Hf2CrAl3 (space group R-3m); DFT (r2SCAN); DOS(E_F): 0.58 per eV per atom